DFT results

Crystal & Method & Remark & Result \\
\hline
Rh_1 on Ru(0001) & transition-state theory on r2SCAN+rVV10 & this method missed its lab check on barriers & rate per path of hopping in the easiest direction (25 °C) 640000 s⁻¹; rate per path of hopping in the easiest direction (100 °C) 1.4e+07 s⁻¹; rate per path of hopping in the easiest direction (250 °C) 5e+08 s⁻¹; rate per path of hopping in the easiest direction (400 °C) 3.6e+09 s⁻¹ \\
Ta_1 on Cu(100) & transition-state theory on RPBE with r2SCAN+rVV10's prefactor & the same calculation in r2SCAN+rVV10 missed its lab check on barriers; functionals disagree on its spin & rate per path of hopping in the easiest direction (25 °C) 1.7 s⁻¹; rate per path of hopping in the easiest direction (100 °C) 470 s⁻¹; rate per path of hopping in the easiest direction (250 °C) 280000 s⁻¹; rate per path of hopping in the easiest direction (400 °C) 9.9e+06 s⁻¹ \\
a single Mo adatom on one layer of pseudomorphic Pt on W(110) & transition-state theory on r2SCAN+rVV10 & not checked against measurements; functionals disagree on its spin; the added element's arrangement is assumed & rate per path of hopping in the easiest direction (25 °C) 22000 s⁻¹; rate per path of hopping in the easiest direction (100 °C) 1.1e+06 s⁻¹; rate per path of hopping in the easiest direction (250 °C) 8.6e+07 s⁻¹; rate per path of hopping in the easiest direction (400 °C) 9.9e+08 s⁻¹ \\
lone ruthenium adatom on a pseudomorphic Mo monolayer film on Ta(110) & transition-state theory on PBEsol with r2SCAN+rVV10's prefactor & not checked against measurements; the added element's arrangement is assumed & rate per path of hopping in the easiest direction (25 °C) 0.10 s⁻¹; rate per path of hopping in the easiest direction (100 °C) 50 s⁻¹; rate per path of hopping in the easiest direction (250 °C) 59000 s⁻¹; rate per path of hopping in the easiest direction (400 °C) 3e+06 s⁻¹ \\
a single Fe adatom on bare TiN(100) & transition-state theory on rev-vdW-DF2 with r2SCAN+rVV10's prefactor & the same calculation in r2SCAN+rVV10 missed its lab check on barriers & rate per path of hopping in the easiest direction (25 °C) 2.5e+06 s⁻¹; rate per path of hopping in the easiest direction (100 °C) 3.9e+07 s⁻¹; rate per path of hopping in the easiest direction (250 °C) 8.9e+08 s⁻¹; rate per path of hopping in the easiest direction (400 °C) 5.1e+09 s⁻¹ \\
a single W adatom on Mo(110) under 1.5% of biaxial compression & transition-state theory on r2SCAN+rVV10 & not checked against measurements & rate per path of hopping in the easiest direction (25 °C) 1.8 s⁻¹; rate per path of hopping in the easiest direction (100 °C) 450 s⁻¹; rate per path of hopping in the easiest direction (250 °C) 250000 s⁻¹; rate per path of hopping in the easiest direction (400 °C) 8.1e+06 s⁻¹ \\
single Al adatom on one-layer MoS₂ & transition-state theory on HSE06//r2SCAN+rVV10 with r2SCAN+rVV10's prefactor & the same calculation in r2SCAN+rVV10 missed its lab check on barriers; the program warned about an electronic state & rate per path of hopping in the easiest direction (25 °C) 1.7e+10 s⁻¹; rate per path of hopping in the easiest direction (100 °C) 5.3e+10 s⁻¹; rate per path of hopping in the easiest direction (250 °C) 2e+11 s⁻¹ \\